| crystal | symmetry | theory | E_form [eV per atom] |
|---|---|---|---|
| Y2MgFe3 | R-3m | r2SCAN meta-GGA | 0.14 |